When zircon lutetium vanadate (ε_[110] = -1%, uniaxial) is calculated with DFT-r2SCAN, the mean transverse strain ε$_{trans}$ is 0.397 %. We ran QSGW on CdI2-type stannic selenide (ε_[1-100] = +2.25%, uniaxial) and found that its calculated electronic band gap is 1.4 eV. Experiment gives unstrained SnSe2 (CdI2 type (C6), P-3m1) a band gap of 1.0 eV (indirect). When PtTlF$_{6}$ [C2/m, no. 12] is calculated with r2SCAN+rVV10, the average Tl-site bond length (6 nearest neighbors) is 2.698 Å. When Ti$_{2}$CuAl [Pmmm, no. 47] is calculated with DFT-PBEsol, the bulk modulus is 129 GPa.